Computed values

Formula	Space group	Method	Field gradient Vzz (Mo) [×10²¹ V/m²]	Field gradient's asymmetry (Mo)	Quadrupole coupling size (Mo) [MHz]	Highest NQR line (Mo) [MHz]	Field gradient Vzz (Cu) [×10²¹ V/m²]	Field gradient's asymmetry (Cu)
tetragonal Ti4MoCu	P4/mmm	r²SCAN	3.81	0.00	2.03	0.608	-2.59	0.00